ReSTe in P63mc
functional: MACE-MPA-0 (machine-learned potential)
remark: doubtful: it includes the strain energy of another functional's geometry
formation enthalpy: 0.0 eV/atom

α-bismuth selenide
functional: DFT-LDA
remark: doubtful: it includes the strain energy of another functional's geometry
formation enthalpy: -0.4 eV/atom
experiment: formation enthalpy = -140 kJ/mol (tetradymite type, 273 K)